According to PBEsol, Mg4Pt2SnGe (P-6m2) has a K_0 of 95 GPa.

At the r2SCAN level, scheelite-type CaMoO4 (I41/a) shows a K_0 of 85 GPa. As measured, CaMoO4 (I41/a) has a bulk modulus of 83 GPa.

At the PBEsol level, YNi3Au2 (P6/mmm) shows a K_0 of 159 GPa.

According to MACE-MPA-0 (machine-learned potential), ScIn2YN4 (R3m) has a K_0 of 161 GPa.

According to HISS, AgZn5 (P-62m) has a K_0 of 90 GPa.

According to PET-OMAD-S (machine-learned potential), NiAs-type scandium monotelluride (P6_3/mmc) has a K_0 of 63 GPa.

At the r2SCAN level, BaSrSi (Pnma) shows a K_0 of 29 GPa.

At the PBEsol level, Mg2CdHg4Se7 (R3m) shows a K_0 of 50 GPa.

According to LDA, Cs2CaI3Cl (Immm) has a K_0 of 19 GPa.

According to HSE06, K2ZrH6 (P-62m) has a K_0 of 38 GPa.

At the HSE06 level, NbVMo2 (P4/mmm) shows a K_0 of 241 GPa.

At the PBEsol level, Ba2CaF6 (Immm) shows a K_0 of 67 GPa.

According to PET-OMAD-S (machine-learned potential), BeAg2GeS4 (I-4) has a K_0 of 72 GPa.

At the HSE06 level, Ti3Ir2Ga3 (P-62m) shows a K_0 of 168 GPa.

According to PBEsol, LuInSe2 (Amm2) has a K_0 of 63 GPa.

According to PBEsol, GaAlBAs3 (Imm2) has a K_0 of 86 GPa.

At the PET-OMat-S (machine-learned potential) level, B4As3P (P-43m) shows a K_0 of 134 GPa.

According to PET-OMAD-S (machine-learned potential), Fe3Ti2Si (P-3m1) has a K_0 of 213 GPa.

According to PBEsol, Li12Bi3Sb (Pm-3m) has a K_0 of 31 GPa.

According to PBEsol, AgZnAsS4 (I-4) has a K_0 of 39 GPa.

According to PBEsol, HfZrMoRh (P4mm) has a K_0 of 180 GPa.

At the PBEsol level, ZrTiPd (P4/mmm) shows a K_0 of 143 GPa.

According to r2SCAN, NbMo2 (Fmmm) has a K_0 of 240 GPa.

According to PET-MAD-S 1.6 (machine-learned potential), ordered Si2.5Ge0.5P4 (Cc) has a K_0 of 63 GPa.